Calculated properties

Formula & Theory & Remark & log10(k1/s⁻¹), forward step, T = 200 °C & log10(k1/s⁻¹), forward step, T = 300 °C & log10(k1/s⁻¹), forward step, T = 400 °C & log10 kb (s⁻¹ per site, unit coverages) at 300 °C \\
\hline
dissociation of adsorbed cyclo[C(CC)CCC(CH)CHCH] into cyclo[C(C)CCC(CC)CHCH]* and H* on Ru(10-15) & harmonic transition-state theory on rev-vdW-DF2 & this method missed its lab check on barriers & 5.7 & 7.1 & 8.0 & 7.4 \\